Formula & Symmetry & Method & Result \\
\hline
CaBiO$_2$At & I4mm & r2SCAN meta-GGA & first-neighbor distance r(Bi–O) 2.25 Å; first-neighbor distance r(Ca–O) 2.31 Å; first-neighbor distance r(Ca–At) 3.57 Å \\
Y$_3$Sc$_3$CoIn$_2$ & P$\bar{6}$2m & r2SCAN meta-GGA & first-neighbor distance r(Sc–Co) 2.66 Å; first-neighbor distance r(Y–In) 3.17 Å \\
V$_4$O$_5$F$_7$ & P1 & r²SCAN+U & first-neighbor distance r(V–O) 1.60 Å; first-neighbor distance r(V–F) 1.91 Å \\
In$_2$GaBi & P2$_1$/m & r²SCAN+rVV10 & first-neighbor distance r(In–Ga) 2.78 Å; first-neighbor distance r(Ga–Bi) 2.86 Å \\
Ba$_2$ZnMoN$_4$ & Pmmn & r2SCAN meta-GGA & first-neighbor distance r(Mo–N) 1.84 Å; first-neighbor distance r(Zn–N) 2.04 Å; first-neighbor distance r(Ba–N) 2.70 Å \\
Y3Au5Al6 & Pmmn & r2SCAN meta-GGA & first-neighbor distance r(Au–Al) 2.57 Å; first-neighbor distance r(Y–Au) 3.06 Å \\
MgCrF4 & C2/c & r²SCAN+U & first-neighbor distance r(Mg–F) 1.93 Å; first-neighbor distance r(Cr–F) 1.98 Å \\
Cs$_2$Ce$_2$NpS$_6$ & C2/m & r²SCAN+rVV10 & first-neighbor distance r(Np–S) 2.72 Å; first-neighbor distance r(Ce–S) 2.85 Å; first-neighbor distance r(Cs–S) 3.52 Å \\
CaAl$_3$ & R$\bar{3}$m & r2SCAN meta-GGA & closest Al–Al contact distance 2.70 Å; first-neighbor distance r(Ca–Al) 3.24 Å \\
YRuGa4 & Pmma & r2SCAN meta-GGA & first-neighbor distance r(Ru–Ga) 2.36 Å; first-neighbor distance r(Y–Ru) 2.93 Å \\
Y$_6$NbO$_{12}$ & R$\bar{3}$ & r2SCAN meta-GGA & first-neighbor distance r(Nb–O) 2.00 Å; first-neighbor distance r(Y–O) 2.22 Å \\
Fr$_4$OBr$_2$ & I4/mmm & r²SCAN+rVV10 & first-neighbor distance r(Fr–O) 2.84 Å; first-neighbor distance r(Fr–Br) 3.80 Å \\
Ba$_8$RhAg$_2$ & C2/m & r²SCAN+rVV10 & closest Ag–Ag contact distance 2.88 Å; first-neighbor distance r(Ba–Rh) 2.96 Å; first-neighbor distance r(Ba–Ag) 3.33 Å \\
La$_8$Co$_3$Ru & Cm & r2SCAN meta-GGA & first-neighbor distance r(La–Co) 2.37 Å; first-neighbor distance r(La–Ru) 2.47 Å \\
C$_7$H$_6$ClNS & P2$_1$/c & r²SCAN+rVV10 & first-neighbor distance r(H–N) 1.02 Å; first-neighbor distance r(C–H) 1.08 Å; first-neighbor distance r(C–N) 1.33 Å; closest C–C contact distance 1.38 Å; first-neighbor distance r(C–S) 1.68 Å; first-neighbor distance r(C–Cl) 1.73 Å \\
Y8GaAl2 & C2/m & r2SCAN meta-GGA & first-neighbor distance r(Y–Ga) 2.98 Å; first-neighbor distance r(Y–Al) 3.09 Å \\